Crystal & Symmetry & Method & Result \\
\hline
Rh-Pt-Ag compound RhPt$_6$Ag$_3$ & P3m1 & r²SCAN & density of states within about 0.2 eV of the Fermi energy 0.884 states/eV per atom; spin polarisation near the Fermi level -8.82 %; maximum local spin moment 1.352 Bohr magnetons \\
PbCdAg$_2$S$_3$Te & Cm & HSE & cell volume per atom 27.5 Å³ per atom \\
Zr6RuCd2 & P-62m & HSE & elastic tensor component C$_{33}$ 154.7 GPa; elastic tensor component C$_{44}$ 34.29 GPa; VRH Poisson's ratio 0.335; polycrystalline longitudinal elastic wave velocity v$_l$ 4.424 km s⁻¹; v$_t$ (polycrystal) 2.204 km s⁻¹; Θ$_D$ (elastic) 263.9 K \\
Ta-Ti-W compound TaTi$_4$W$_5$ & P4/mmm & TM & formation enthalpy 0.08 eV atom⁻¹ \\